First-principles data

## amorphous InGaZnO4 of low density (5.53 g/cm³), O atom (bonded to 3 In and 1 Ga; 3.99 Å from the defect) at interstitial H (charge +1; as a hydroxyl; nearest metals Ga at 2.3 Å, Ga at 2.3 Å, Zn at 2.5 Å, In at 2.9 Å and In at 3.0 Å)
r2SCAN results
remark: not checked against measurements; a learned potential made the glass; includes a lasting rearrangement of the glass; without the cell's charged background, about 0.2 eV higher per unit of positive charge; with the core hole its sign may differ
initial-state O 1s binding-energy shift (relative to its element's mean in the defect-free film): 0.04 eV
initial-state O 1s binding-energy shift (relative to the same atom without the defect): 0.08 eV